Measurements on CdSnO3 (R-3) find a band gap of 3.07 eV (ilmenite). Within r2SCANh, ilmenite cadmium metastannate (R-3) is found to have a calculated energy band gap of 2.70 eV. Mg3Br4Cl2 (C2/m) was studied in r2SCAN+rVV10, where its cell volume per atom equals 25.2 Å³ per atom. Within DFT-HSE06, ScMgIn (F-43m) is found to have a calculated energy band gap of 0.32 eV. Within r2SCAN+rVV10, ThCBr (P21/c) is found to have a mass per unit volume of 7.62 g cm⁻³, an energy relative to competing phases of -86 meV per atom, a cohesive energy (E_coh) of 6.44 eV per atom and a N(E_F) of 0.20 per eV per atom. Within r2SCAN+U, Rb2CrVF6 (I4/mmm) is found to have a magnetic moment of 0.00 μB per atom. KMnCl3 (Imma) was studied in a study of an altermagnet's splitting in HSE06 (with r2SCAN+rVV10's k-mesh correction), where its mean AM spin splitting at the HSE06 level equals 0.008 eV. orthorhombic W-Mo-Ni-Ir compound WMoNi2Ir2 (Pmma) was studied in DFT-r2SCAN, where its magnetic moment equals 0.00 μB per atom. Within HSEsol, KNa2Sb (Fm-3m) is found to have a formation enthalpy of -0.52 eV per atom. trigonal KBa3Sn3Cl13 (potassium barium tin chloride) (P3) was studied in HSEsol, where its formation enthalpy equals -1.91 eV per atom. Within r2SCAN+rVV10, Cs2Au2Se3 (C2/c) (remark: the crystal is unstable) is found to have a −ΔE_rxn for O2 uptake of 3.47 eV per molecule. hexagonal C2S4Sc3Zr3 (P-6m2) was studied in DFT-r2SCAN, where its mass per unit volume equals 4.78 g cm⁻³, its cohesive energy (E_coh) equals 6.36 eV per atom and its N(E_F) equals 0.316 per eV per atom. Within DFT-r2SCAN, hexagonal U2NiSi3 (uranium nickel silicide) (P6/mmm) is found to have a cell volume per atom of 18.6 Å³ per atom. trigonal K2AgCrCl6 (potassium silver chromium chloride) (P-3m1) was studied in r2SCAN+U, where its max. atomic moment equals 2.76 μ_B, its saturation magnetization equals 0.00 T and its E(lowest non-FM order) − E(FM) equals -1 meV per magnetic atom. Within r2SCAN+rVV10, monoclinic AgCrP2Se6 (C2) is found to have a max. atomic moment of 2.92 μ_B, a saturation magnetization of 0.15 T and an E(lowest non-FM order) − E(FM) of 0.0 meV per magnetic atom. Rb2VO(P2O7) (Pnma) was studied in r2SCAN+U, where its mass per unit volume equals 3.19 g cm⁻³ and its energy relative to competing phases equals 7 meV per atom. Within DFT-r2SCAN, cubic Sc-Zr-Rh-Be compound ScZrRh6Be (F-43m) is found to have a mass per unit volume of 9.76 g cm⁻³, an energy relative to competing phases of 31 meV per atom, a cohesive energy (E_coh) of 5.83 eV per atom and a N(E_F) of 0.56 per eV per atom.